crystal	theory	remark	result
interface of MgS₁₋ₓTeₓ (x = 0.9375) with MgTe on a (001) CdTe substrate	HSE06+SOC	-	conduction band step from MgS₀.₀₆₂₅Te₀.₉₃₇₅ to MgTe 0.103 eV; valence band step from MgTe to MgS₀.₀₆₂₅Te₀.₉₃₇₅ 0.0178 eV; theoretical E_g(MgS₀.₀₆₂₅Te₀.₉₃₇₅) 2.81 eV; theoretical E_g(MgTe) 2.93 eV
interface of In₀.₄₃₇₅Ga₀.₅₆₂₅As₀.₄₃₇₅Sb₀.₅₆₂₅ with AlSb on a (001) InAs substrate	HSE06+SOC	-	conduction band step from In₀.₄₃₇₅Ga₀.₅₆₂₅As₀.₄₃₇₅Sb₀.₅₆₂₅ to AlSb 0.889 eV; valence band step from AlSb to In₀.₄₃₇₅Ga₀.₅₆₂₅As₀.₄₃₇₅Sb₀.₅₆₂₅ 0.224 eV; theoretical E_g(In₀.₄₃₇₅Ga₀.₅₆₂₅As₀.₄₃₇₅Sb₀.₅₆₂₅) 0.307 eV; theoretical E_g(AlSb) 1.42 eV
interface of Si₁₋ₓSnₓ (x = 0.09375) with Si₁₋ₓGeₓ (x = 0.09375) on a (001) Si₀.₇₅Ge₀.₂₅ substrate	HSE06+SOC	-	conduction band step from Si₀.₉₀₆₂₅Sn₀.₀₉₃₇₅ to Si₀.₉₀₆₂₅Ge₀.₀₉₃₇₅ -0.0562 eV; valence band step from Si₀.₉₀₆₂₅Ge₀.₀₉₃₇₅ to Si₀.₉₀₆₂₅Sn₀.₀₉₃₇₅ 0.225 eV; theoretical E_g(Si₀.₉₀₆₂₅Sn₀.₀₉₃₇₅) 0.818 eV; theoretical E_g(Si₀.₉₀₆₂₅Ge₀.₀₉₃₇₅) 0.986 eV
Hg0.0625Zn0.9375Te/MgS0.9375Se0.0625 on InP(110)	HSE06+SOC	-	conduction band step from Hg₀.₀₆₂₅Zn₀.₉₃₇₅Te to MgS₀.₉₃₇₅Se₀.₀₆₂₅ -0.328 eV; valence band step from MgS₀.₉₃₇₅Se₀.₀₆₂₅ to Hg₀.₀₆₂₅Zn₀.₉₃₇₅Te 2.32 eV; theoretical E_g(Hg₀.₀₆₂₅Zn₀.₉₃₇₅Te) 1.78 eV; theoretical E_g(MgS₀.₉₃₇₅Se₀.₀₆₂₅) 3.78 eV
InAs0.9375Sb0.0625/Al0.875Ga0.125Sb on InAs(001)	HSE06+SOC	-	conduction band step from InAs₀.₉₃₇₅Sb₀.₀₆₂₅ to Al₀.₈₇₅Ga₀.₁₂₅Sb 1.33 eV; valence band step from Al₀.₈₇₅Ga₀.₁₂₅Sb to InAs₀.₉₃₇₅Sb₀.₀₆₂₅ -0.188 eV; theoretical E_g(InAs₀.₉₃₇₅Sb₀.₀₆₂₅) 0.212 eV; theoretical E_g(Al₀.₈₇₅Ga₀.₁₂₅Sb) 1.36 eV
Hg0.5Zn0.5Se/In0.6875Al0.3125P on In0.25Ga0.75As(110)	HSE06+SOC	this method failed a lab check: barrier for electrons	conduction band step from Hg₀.₅Zn₀.₅Se to In₀.₆₈₇₅Al₀.₃₁₂₅P 1.05 eV
interface of In₀.₆₈₇₅Ga₀.₃₁₂₅As₀.₈₁₂₅P₀.₁₈₇₅ with InₓAl₁₋ₓP (x = 0.625) on a (001) InP substrate	HSE06+SOC	-	conduction band step from In₀.₆₈₇₅Ga₀.₃₁₂₅As₀.₈₁₂₅P₀.₁₈₇₅ to In₀.₆₂₅Al₀.₃₇₅P 0.826 eV; valence band step from In₀.₆₂₅Al₀.₃₇₅P to In₀.₆₈₇₅Ga₀.₃₁₂₅As₀.₈₁₂₅P₀.₁₈₇₅ 0.451 eV; theoretical E_g(In₀.₆₈₇₅Ga₀.₃₁₂₅As₀.₈₁₂₅P₀.₁₈₇₅) 0.660 eV; theoretical E_g(In₀.₆₂₅Al₀.₃₇₅P) 1.94 eV
GaAs0.6875Sb0.3125/In0.0625Al0.875Ga0.0625As on In0.0625Al0.9375As(001)	HSE06+SOC	-	conduction band step from GaAs₀.₆₈₇₅Sb₀.₃₁₂₅ to In₀.₀₆₂₅Al₀.₈₇₅Ga₀.₀₆₂₅As 0.143 eV; valence band step from In₀.₀₆₂₅Al₀.₈₇₅Ga₀.₀₆₂₅As to GaAs₀.₆₈₇₅Sb₀.₃₁₂₅ 0.938 eV; theoretical E_g(GaAs₀.₆₈₇₅Sb₀.₃₁₂₅) 0.882 eV; theoretical E_g(In₀.₀₆₂₅Al₀.₈₇₅Ga₀.₀₆₂₅As) 1.96 eV
interface of In₀.₃₁₂₅Ga₀.₆₈₇₅As₀.₃₇₅Sb₀.₆₂₅ with In₀.₅₆₂₅Al₀.₄₃₇₅As₀.₅Sb₀.₅ on a (001) InAs substrate	HSE06+SOC	-	conduction band step from In₀.₃₁₂₅Ga₀.₆₈₇₅As₀.₃₇₅Sb₀.₆₂₅ to In₀.₅₆₂₅Al₀.₄₃₇₅As₀.₅Sb₀.₅ 0.322 eV; valence band step from In₀.₅₆₂₅Al₀.₄₃₇₅As₀.₅Sb₀.₅ to In₀.₃₁₂₅Ga₀.₆₈₇₅As₀.₃₇₅Sb₀.₆₂₅ 0.288 eV; theoretical E_g(In₀.₃₁₂₅Ga₀.₆₈₇₅As₀.₃₇₅Sb₀.₆₂₅) 0.308 eV; theoretical E_g(In₀.₅₆₂₅Al₀.₄₃₇₅As₀.₅Sb₀.₅) 0.919 eV
interface of GaSb with InₓAl₁₋ₓAs (x = 0.3125) on a (001) In₀.₇₅Al₀.₂₅As substrate	HSE06+SOC	-	conduction band step from GaSb to In₀.₃₁₂₅Al₀.₆₈₇₅As -0.142 eV; valence band step from In₀.₃₁₂₅Al₀.₆₈₇₅As to GaSb 0.952 eV; theoretical E_g(GaSb) 0.687 eV; theoretical E_g(In₀.₃₁₂₅Al₀.₆₈₇₅As) 1.50 eV
interface of β-Al₀.₂₅In₀.₂₅Ga₁.₅O₃ with β-(AlₓGa₁₋ₓ)₂O₃ (x = 0.25) on a (010) β-Ga₂O₃ substrate	a dielectric-dependent hybrid+SOC	-	conduction band step from β-Al₀.₂₅In₀.₂₅Ga₁.₅O₃ to β-Al₀.₅Ga₁.₅O₃ 0.469 eV; theoretical E_g(β-Al₀.₂₅In₀.₂₅Ga₁.₅O₃) 5.02 eV; theoretical E_g(β-Al₀.₅Ga₁.₅O₃) 5.44 eV
interface of NaSbO₃ with BiGaO₃ on a (001) SrTiO₃ substrate	a dielectric-dependent hybrid+SOC	this method failed a lab check: barrier for electrons	conduction band step from NaSbO₃ to BiGaO₃ 1.57 eV
In0.3125Ga0.6875As0.0625Sb0.9375/In0.1875Al0.625Ga0.1875As0.25Sb0.75 on GaSb(001)	HSE06+SOC	-	conduction band step from In₀.₃₁₂₅Ga₀.₆₈₇₅As₀.₀₆₂₅Sb₀.₉₃₇₅ to In₀.₁₈₇₅Al₀.₆₂₅Ga₀.₁₈₇₅As₀.₂₅Sb₀.₇₅ 0.497 eV; valence band step from In₀.₁₈₇₅Al₀.₆₂₅Ga₀.₁₈₇₅As₀.₂₅Sb₀.₇₅ to In₀.₃₁₂₅Ga₀.₆₈₇₅As₀.₀₆₂₅Sb₀.₉₃₇₅ 0.468 eV; theoretical E_g(In₀.₃₁₂₅Ga₀.₆₈₇₅As₀.₀₆₂₅Sb₀.₉₃₇₅) 0.311 eV; theoretical E_g(In₀.₁₈₇₅Al₀.₆₂₅Ga₀.₁₈₇₅As₀.₂₅Sb₀.₇₅) 1.28 eV
interface of In₀.₂₅Ga₀.₇₅As₀.₃₁₂₅Sb₀.₆₈₇₅ with In₀.₁₈₇₅Al₀.₈₁₂₅As₀.₂₅Sb₀.₇₅ on a (001) InAs substrate	HSE06+SOC	-	conduction band step from In₀.₂₅Ga₀.₇₅As₀.₃₁₂₅Sb₀.₆₈₇₅ to In₀.₁₈₇₅Al₀.₈₁₂₅As₀.₂₅Sb₀.₇₅ 0.771 eV; valence band step from In₀.₁₈₇₅Al₀.₈₁₂₅As₀.₂₅Sb₀.₇₅ to In₀.₂₅Ga₀.₇₅As₀.₃₁₂₅Sb₀.₆₈₇₅ 0.355 eV; theoretical E_g(In₀.₂₅Ga₀.₇₅As₀.₃₁₂₅Sb₀.₆₈₇₅) 0.336 eV; theoretical E_g(In₀.₁₈₇₅Al₀.₈₁₂₅As₀.₂₅Sb₀.₇₅) 1.46 eV
interface of InAs with AlₓGa₁₋ₓSb (x = 0.6875) on a (001) AlAs₀.₂₅Sb₀.₇₅ substrate	HSE06+SOC	-	conduction band step from InAs to Al₀.₆₈₇₅Ga₀.₃₁₂₅Sb 1.30 eV; valence band step from Al₀.₆₈₇₅Ga₀.₃₁₂₅Sb to InAs -0.381 eV; theoretical E_g(InAs) 0.307 eV; theoretical E_g(Al₀.₆₈₇₅Ga₀.₃₁₂₅Sb) 1.22 eV
interface of AlₓGa₁₋ₓN (x = 0.4375) with In₀.₂₅Al₀.₁₂₅Ga₀.₆₂₅N on a (0001) GaN substrate	HSE06+SOC	-	conduction band step from Al₀.₄₃₇₅Ga₀.₅₆₂₅N to In₀.₂₅Al₀.₁₂₅Ga₀.₆₂₅N -1.04 eV; theoretical E_g(Al₀.₄₃₇₅Ga₀.₅₆₂₅N) 4.00 eV; theoretical E_g(In₀.₂₅Al₀.₁₂₅Ga₀.₆₂₅N) 2.45 eV